Calculated properties

| crystal | symmetry | case | theory | result |
|---|---|---|---|---|
| Fe$_{3}$Co$_{4}$Ni$_{5}$ | Pmm2, No. 25 | +5.4% shear strain between [001] and [010] | r2SCAN | mean density of states in a window of roughly ±0.4 eV centred on E$_{F}$ 0.667 states/eV per atom; spin polarization near the Fermi level -57.71 %; highest spin magnetic moment among all atomic sites 3.022 μB |
| BaCaSi$_{4}$ | C222$_{1}$, No. 20 | +0.75% biaxial strain in the (010) plane | vdW-DF2 | mean density of states in a window of roughly ±0.4 eV centred on E$_{F}$ 0.202 states/eV per atom |
| TiWSn$_{4}$ | Fdd2, No. 43 | +1.5% biaxial strain in the (001) plane | PBE | mean density of states in a window of roughly ±0.4 eV centred on E$_{F}$ 0.615 states/eV per atom; strain energy E$_{s}$ 5.767 meV per atom; direction-averaged in-plane stress σ$_{ip}$ (positive for tension) 2.687 GPa |
| CuGaO$_{2}$ (copper gallium oxide) | P3m1, No. 156 | -0.5% biaxial strain in the (0001) plane | LDA | mean density of states in a window of roughly ±0.4 eV centred on E$_{F}$ 0.416 states/eV per atom; highest spin magnetic moment among all atomic sites 0.000 μB |